* aqueous conversion of [Fe(C6H5O7)(OH)(H2O)2]⁻ (octahedral, sextet, ligand bound by 1 alcohol O and 2 carboxyl O, protonated at carboxyl O) to [Fe(C6H5O7)(OH)(H2O)2]⁻ (octahedral, sextet, ligand bound by 1 alcohol OH and 2 carboxyl O, protonated at coordinated alcohol O), ligand, in any protonation state: citrate: PBE0-D3(BJ)/SMD//B3LYP-D4 with no outer waters (remark: not checked against measurements) standard-state Gibbs free energy change (25 °C) 3.7 kJ mol⁻¹
* cubic gallium arsenide (F4̄3m), Zn_Ga at the Ga core of the 90° Shockley partial dislocation, Burgers vector 1/6⟨112⟩, line along ⟨110⟩, glide plane (111), core structure: glide set, with the double-period reconstruction, one defect per 16.0 Å of line: DFT (r2SCAN) shortest interatomic distance from Zn in the bulk crystal (charge state -1) 2.43 Å, Löwdin atomic charge on Zn in the bulk (q = -1) 1.26 e